Calculated properties

compound; system; method; remark; standard deviation of per-atom Ga 1s binding-energy shifts in the initial-state approximation [eV]; initial-state min(E_B) − ⟨E_B⟩ for Ga 1s [eV]; highest initial-state Ga 1s binding energy minus the mean for the same atoms [eV]
amorphous phase of In-Ga-Zn-O with 2:1:3 cation stoichiometry; 12 Ga atoms, defect-free, quenched sample 6; r2SCAN; "not checked against measurements; a learned potential made the glass"; 0.19; -0.29; 0.33
amorphous In-Ga oxide (In:Ga = 1:2); 48 Ga atoms, defect-free, quenched sample 4; r2SCAN; "not checked against measurements; a learned potential made the glass"; 0.27; -0.67; 0.59